DFT results

La2Pd2Cu3 (space group C2/m) was studied in r²SCAN, where its mean atomic volume equals 20.1 A^3/atom.

Within r²SCAN, InAu<sub>3</sub>Y<sub>2</sub> (space group Fmmm) is found to have a mean atomic volume of 22.1 A^3/atom.

Within r²SCAN, Ga<sub>3</sub>AgSc<sub>2</sub> (space group P3m1) is found to have a mean atomic volume of 18.4 A^3/atom.

PtCo<sub>3</sub>Se<sub>8</sub> (space group C2/m) was studied in r2SCAN+rVV10, where its mean atomic volume equals 18.4 A^3/atom.

Within r²SCAN, HfPdF<sub>6</sub> (space group R-3) is found to have a mean atomic volume of 15.2 A^3/atom.

CuPdIrZr (space group Pmmm) was studied in r²SCAN, where its mean atomic volume equals 15.2 A^3/atom.

Pu<sub>3</sub>PtNa<sub>3</sub>S<sub>8</sub> (space group R-3m) was studied in r²SCAN, where its mean atomic volume equals 24.1 A^3/atom.

Sc<sub>7</sub>Cl<sub>12</sub> (space group R3) was studied in r²SCAN, where its mean atomic volume equals 23.0 A^3/atom.

Within r²SCAN, BiAuAs<sub>2</sub> (space group C2/m) is found to have a mean atomic volume of 24.1 A^3/atom.

Within r²SCAN, Al<sub>2</sub>CuNiLa (space group P4/nmm) is found to have a mean atomic volume of 18.2 A^3/atom.

Within r2SCAN+rVV10, Ba<sub>2</sub>BSe<sub>4</sub> (space group P2<sub>1</sub>/m) is found to have a mean atomic volume of 27.4 A^3/atom.

Within r2SCAN+rVV10, C<sub>13</sub>H<sub>16</sub>N<sub>2</sub>O<sub>2</sub>S (space group P-1) is found to have a mean atomic volume of 9.1 A^3/atom.